Crystal, Symmetry, Method, Formation enthalpy [eV per atom]
Zr4GaSi3, Cm, DFT (r2SCAN), -0.9